| Compound | System | Method | Remark | ETS − [E(neutral passivated site) + E(H2, gas)] [eV] |
|---|---|---|---|---|
| N dangling bond bonded to three Ga, close to the interface of Si3N4 on polar GaN faces | 0.8 Å into the GaN from interface 2, the N face, (000-1), of GaN against Si3N4, total charge 0, reaction: N-H + H′2 → N-H′ + HH′ | r2SCAN meta-GGA | one path at one site in one model; an end point may not be fully relaxed; more than one step, with one saddle converged; not checked against measurements | 1.17 |
| N dangling bond bonded to three Ga, close to the interface of SiO2 on polar GaN faces | 1.0 Å into the GaN from interface 2, the N face, (000-1), of GaN against SiO2, total charge 0, reaction: among the atoms of N-H + H′2, a step that breaks H-H and forms N-H and Si-H | r2SCAN meta-GGA | one path at one site in one model; a more direct path may be much lower; not checked against measurements | 2.27 |